First-principles data

When a magnesium–tungsten defect pair (MgHf–WHf) in monoclinic HfO$_{2}$ (charge -2, spin 1, about C1 symmetry, nucleus: W with 7 O at 1.96 to 2.22 Å, part of the defect and with the most spin) is calculated with DD-PBE0 on HSE06 geometries (remark: transition-metal guests' couplings missed their lab check; much of the isotropic part may be the PAW potential's error; the PAW potential made test molecules' isotropic parts too large; the orbital term is left out, and may be large; the isotropic part lacks core polarization), the A$_{iso}$(¹⁸³W) is -194 MHz.
We ran DFT-HSE06 on a tungsten–hydrogen defect pair (W$_{\mathrm{Hf}}$–H$_{\mathrm{i}}$) in HfZrO$_{4}$ in Pc (polar orthorhombic phase, Hf and Zr in alternate (001) planes, charge -2, spin 1/2, about C1 symmetry, nucleus: W with 1 H at 1.71 Å, 6 O at 2.06 to 2.29 Å and 1 Zr at 2.91 Å, part of the defect and with the most spin) (remark: transition-metal guests' couplings missed their lab check; much of the isotropic part may be the PAW potential's error; the PAW potential made test molecules' isotropic parts too large; the orbital term is left out, and may be large; the isotropic part lacks core polarization; in a test radical the isotropic part was over 25% off the all-electron value) and found that its A$_{iso}$(¹⁸³W) is -137 MHz.